Computed values

## monoclinic VHfAgO5 (C2/c)
r²SCAN results
remark: doubtful: it relaxed to a cell whose proportions differ from the given one's by over 8%
softest optical mode frequency at q = 0 (negative if unstable): -48.72 cm^-1
mean clamped-ion dielectric constant: 4.466
n_avg (long-wavelength limit, mean over directions): 2.113

## Ni2Te (Cmcm), +1.5% biaxial strain in the (010) plane, other dimensions held
rVV10 results
softest optical mode frequency at q = 0 (negative if unstable): 70.58 cm^-1

## open-framework Si (Si24), +1.6% [010] uniaxial strain, lateral dimensions fixed
PBEsol results
softest optical mode frequency at q = 0 (negative if unstable): 56.96 cm^-1

## tetragonal MoCs2Cl4Br2 (I4/mmm)
PET-OMat-S (machine-learned potential) results
softest optical mode frequency at q = 0 (negative if unstable): 29.36 cm^-1

## tetragonal InPt6Si (P4/mmm)
HSE06 results
softest optical mode frequency at q = 0 (negative if unstable): -78.54 cm^-1

## monoclinic SnHgPbMgTe4 (P2/m)
PET-MAD-S 1.6 (machine-learned potential) results
softest optical mode frequency at q = 0 (negative if unstable): 25.07 cm^-1

## hexagonal Co3N, biaxially strained by -0.75% in the (11-20) plane
PET-OMat-S (machine-learned potential) results
softest optical mode frequency at q = 0 (negative if unstable): 138.8 cm^-1

## cubic PtRuZrSc (F-43m), biaxially strained by +1% in the (001) plane
r²SCAN results
softest optical mode frequency at q = 0 (negative if unstable): 109.6 cm^-1

## rhombohedral V5Si (R-3m), using the Ti5Si cell parameters
PBEsol results
remark: doubtful: a control may not isolate what it is meant to, or may not be quite as described
softest optical mode frequency at q = 0 (negative if unstable): 104.6 cm^-1

## Heusler MnCo2Sb (Fm-3m)
optB86b-vdW results
softest optical mode frequency at q = 0 (negative if unstable): 193.6 cm^-1

## W3MoS4Te4 (P3m1), -3% biaxial strain in the (0001) plane
r²SCAN+D3(BJ) results
softest optical mode frequency at q = 0 (negative if unstable): 16.28 cm^-1

## tetragonal Ga2MgGeN4 (I-42m), -1% uniaxial strain parallel to [001]
PET-OMat-S (machine-learned potential) results
softest optical mode frequency at q = 0 (negative if unstable): 197.0 cm^-1

## rhombohedral Ag4CaP2 (R-3m)
r²SCAN results
softest optical mode frequency at q = 0 (negative if unstable): 48.40 cm^-1

## orthorhombic CGe5Si2 (Pmm2)
r²SCAN results
softest optical mode frequency at q = 0 (negative if unstable): 79.84 cm^-1

## orthorhombic TiCsKRbOF5 (Imm2)
SevenNet-l3i5 (machine-learned potential) results
softest optical mode frequency at q = 0 (negative if unstable): -60.29 cm^-1

## monoclinic Zn3BeSe4 (Pm), +2.4% (010) biaxial strain, out-of-plane dimension fixed
PBEsol results
softest optical mode frequency at q = 0 (negative if unstable): 57.91 cm^-1
mean clamped-ion dielectric constant: 6.989
n_avg (long-wavelength limit, mean over directions): 2.644

## rhombohedral Al3InSb2As2 (R3m)
r²SCAN results
softest optical mode frequency at q = 0 (negative if unstable): 40.82 cm^-1

## cubic Cu3Ir (Pm-3m)
SevenNet-0 (machine-learned potential) results
softest optical mode frequency at q = 0 (negative if unstable): 129.1 cm^-1

## cubic GaNaH4 (F-43m)
HSE06 results
softest optical mode frequency at q = 0 (negative if unstable): -397.6 cm^-1

## orthorhombic InZnSrSi2 (Imm2)
PET-OMAD-S (machine-learned potential) results
softest optical mode frequency at q = 0 (negative if unstable): 66.02 cm^-1

## full-Heusler SnPd2Y
SOGGA results
softest optical mode frequency at q = 0 (negative if unstable): 69.90 cm^-1

## Ta2WCO2 (Amm2)
PET-MAD-S 1.6 (machine-learned potential) results
softest optical mode frequency at q = 0 (negative if unstable): -63.66 cm^-1

## orthorhombic SiSe2 (Ibam), under 2 GPa
rVV10 results
softest optical mode frequency at q = 0 (negative if unstable): 72.30 cm^-1

## rhombohedral CrCu2Br6 (R-3)
r²SCAN+rVV10 results
softest optical mode frequency at q = 0 (negative if unstable): -107.5 cm^-1